First-principles data

formula, system, theory, remark, result
CH2CHCHCH adsorbed on Ru(0001), -, r²SCAN+rVV10//rev-vdW-DF2, the same calculation in rev-vdW-DF2 missed its lab check, formation energy ΔEf with respect to gaseous CH4 and H2 2.83 eV
water interstitial (H2O or 2 OH) in amorphous In-Ga-Zn oxide of atomic ratio In:Ga:Zn = 10:1:1, "at a site beside a void where it rests at charge 0 as two hydroxyls, with O bonded to In at 2.26 Å, In at 2.32 Å, In at 2.33 Å, and O bonded to In at 2.15 Å, In at 2.18 Å, Fermi level at the conduction band minimum, against water vapour", HISS, "a learned potential made the glass; not checked against measurements, and a related check on crystals missed; without dispersion; one site in one model", "defect formation energy, q = 0 -1.40 eV"